Simulation summary

Compound, Symmetry, Method, Volume per atom [A^3/atom]
AlNbO4, Pbcn, r2SCAN meta-GGA, 10.0